[binary-encounter-Bethe (BEB) theory on G0W0 levels//ωB97X-D3(BJ)] gaseous B(vinyl)2, name: divinylboron (remark: not checked against measurements): incident electron energy at maximum ionization cross section = 68 eV
[RPBE ΔSCF on r2SCAN+rVV10 geometries] clean Al(111) surface, C atom (in C5H7O2; bonded to O and 2 C; one of 2 alike) of the adsorbed product of the step Cu(acac)2 → Cu(acac)* + acac*, coverage 0.91 per nm² (remark: its lab check passed, but had no case like this; the product may have lower forms): C 1s BE (vs. EF, one-point calibration to experiment) = 285.59 eV
[rev-vdW-DF2] reaction Cu(P(CH3)3)(Cp)* → Cu(P(CH3)3)* + (Cp)* on Al-terminated θ-CuAl2(001) precovered with 15.9 Al per nm², 1.83 nm² cell (remark: this method missed its lab check on clean surfaces' barriers; the saddle has no imaginary mode on a rigid slab; the saddle is mainly another motion than the bond's breaking): transition-state energy relative to the gas-phase reactant = -1.77 eV, transition-state destabilization relative to the clean surface, both energies referenced to the gas (positive = less stable) = -0.04 eV
[r2SCAN+rVV10] H-covered 4H-SiC(0001) face (H:Si = 1:1 in the top layer) after 1.0 H per nm² are replaced by Cl, 0.98 nm² cell (remark: on the hexagonally stacked one of this polytype's two terraces; this method missed its lab check on level shifts): vacuum level shift relative to the unmodified surface, referenced to the electrostatic potential deep in the slab = 0.16 eV